RhIrNi$_{2}$Al$_{4}$ (#25) by MACE-MPA-0 (machine-learned potential) => lowest optical-branch frequency at the BZ center (negative for an imaginary mode) 81.08 cm-1